P21/c monoclinic phase of Hf0.5Zr0.5O2 with N dopants at 6.25% of anion sites and charge-neutralizing O vacancies at 3.12% of sites, no applied stress, one SQS realization with cell contents Hf16Zr16O58N4
functional: r²SCAN+rVV10
mean static permittivity (at fixed strain): 18.2
lowest principal static permittivity (at fixed strain): 15.8
middle principal static permittivity (at fixed strain): 19.2
highest principal static permittivity (at fixed strain): 19.5

P42/nmc tetragonal HfO2:(Nb,N), Nb on 6.25% of cation sites, N on 3.12% of anion sites, no applied stress, one SQS realization with cell contents Hf30Nb2O62N2
functional: r²SCAN
remark: the same calculation in r2SCAN+rVV10 missed its lab check; the tetragonal cell is distorted, and is tetragonal only on average; the cell is held, and may deform if free; functionals disagree widely
mean static permittivity (at fixed strain): 33.8
lowest principal static permittivity (at fixed strain): 18.8
middle principal static permittivity (at fixed strain): 35.0
highest principal static permittivity (at fixed strain): 47.6